Task: estimate the OFR2 result for Ti₃Hf₂CN₄ in I4mm.
Answer: DOS near EF (about ±0.4 eV) 0.373 states/eV per atom

Q: What does PBEsol+DMFT give for ordered Sr₀.₇₅Ca₀.₂₅FeO₃ in P4/mmm?
A: The maximum long-time d-shell magnetic moment in the paramagnetic phase is 3.686 μ_B and the maximum equal-time d-shell moment is 3.854 μ_B.

Task: estimate the TM result for ordered LiTiPtAl₀.₇₅Ga₀.₂₅ in I4mm (remark: doubtful: it includes the strain energy of another functional's geometry).
Answer: formation energy -0.49 eV per atom

Q: What does BEEF-vdW give for GaZn₃Pt₄ in I4/mmm (remark: doubtful: it includes the strain energy of another functional's geometry)?
A: The formation energy is -0.54 eV per atom.

Q: What does DFT (PBEsol) give for Ni₂HfSi₂ in I4/mmm?
A: The formation energy is -0.83 eV per atom.

Q: What does r2SCAN meta-GGA give for Ba4Mg4AlGa3 in I4mm?
A: The volume is 31.0 A^3/atom.

Task: estimate the DFT (PBEsol) result for a substitutional tungsten impurity at the titanium site (WTi) in Fe₃Ti₂Sc in P4/mmm (substitution level 1/8).
Answer: energy of substitution 0.26 eV

Task: estimate the HSE06 hybrid DFT result for neutral antisite sulfur on the tin sublattice (SSn) in a sheet of Sn₂NbS₆ (27-site supercell) (remark: doubtful).
Answer: E_vac − EF 5.67 eV

Task: estimate the DFT-LDA result for the (100) face of Ga₂Zn₂Sc in I4/mmm (5.9 Å thick layer) (remark: doubtful).
Answer: DOS near EF (about ±0.2 eV) 0.916 states/eV per atom

Q: What does r2SCAN+SOC give for Ta3Mo3C4N2 in P2?
A: The DOS near EF (about ±0.4 eV) is 0.329 states/eV per atom and the ΔE_mix vs. Pmm2 TaMoN₂ and Pmm2 TaMoC₂ is -117.8 meV per atom.

Q: What does r2SCAN meta-GGA give for a (010) film of Ga2PAs (about 14 Å thick ({11-20} on the underlying hexagonal axes), with N for the outermost As)?
A: The EA is 4.10 eV.

Task: estimate the HSE03 result for the (0001) surface of Ag8Cu in P-31m (20.8 Å film) (remark: doubtful: it includes the strain energy of another functional's geometry).
Answer: γ_surf 0.76 J/m2

Q: What does DFT (PBEsol) give for Al₂Ag₂Y in P4/nmm?
A: The volume is 19.4 A^3/atom.

Task: estimate the HSE06 hybrid DFT result for Au substituting for Mo in ZnMoO4 in P2/c (1 in 4).
Answer: calculated width of the largest electronic gap close to EF 1.662 eV, calculated gap between the highest occupied and lowest unoccupied levels 0.581 eV, cell spin magnetic moment 1 μ_B and maximum local spin moment 0.370 μ_B
When undoped ZnMoO4 (wolframite, P2/c) is measured, the band gap is 3.22 eV.

Task: estimate the r2SCAN meta-GGA result for Au substituting for Ge in orthorhombic CuGeO3 in Pmma (1 in 6) (remark: not the ground state).
Answer: maximum local spin moment 0.687 μ_B

Q: What does HSE06 hybrid DFT give for a substitutional bromine impurity at the sulfur site (BrS) (4-fold site) in Rh₃S₈ in R-3 (substitution level 1/24) (remark: doubtful: it includes the strain energy of another functional's geometry)?
A: The energy of substitution is 1.08 eV.

Q: What does r2SCAN meta-GGA give for the (110) face of NbCaO₄ in P-1 (11.2 Å thick layer)?
A: The ⟨dNN⟩ is 1.878 angstrom, the vertical distance between the film's topmost and bottommost nuclei is 9.890 angstrom and the shortest interatomic distance is 1.437 angstrom.

Q: What does OFR2 give for a substitutional gallium impurity at the indium site (GaIn) in InAgMg₂Te₄ in I-42m (substitution level 1/4)?
A: The energy of substitution is 0.17 eV.

Q: What does vdW-DF2 give for the (010) surface of Ag2HgGeSeTe3 in Cm (4.4 Å film)?
A: The ionization energy is 5.74 eV.

Q: What does DFT (PBEsol) give for Mo₂WTaGe₄Si₄ in Imm2?
A: The volume is 14.3 A^3/atom.

Task: estimate the Stillinger-Weber (force field) result for ordered CdS₀.₄Se₀.₂Te₀.₄ in Cm.
Answer: bulk modulus 50 GPa

Q: What does r2SCAN meta-GGA give for a substitutional indium impurity at the aluminum site (InAl) (13-fold site) in Al₄Zr₅ in P6₃/mcm (substitution level 1/16)?
A: The cell parameter a is 8.462 angstrom, the lattice parameter c is 5.809 angstrom, the average of the 13 shortest interatomic distances from the doping site is 3.191 angstrom and the lattice volume change on a per-atom basis is 0.953 %.

Q: What does DD-RSH-CAM give for a neutral selenium-site vacancy (VSe) in InNaSeTe in Cc (32-site supercell)?
A: The calculated width of the largest electronic gap close to EF is 2.721 eV and the calculated gap between the highest occupied and lowest unoccupied levels is 2.721 eV.

Q: What does DFT (PBEsol) give for Ti₆NO in P-31c?
A: The bulk modulus is 163 GPa.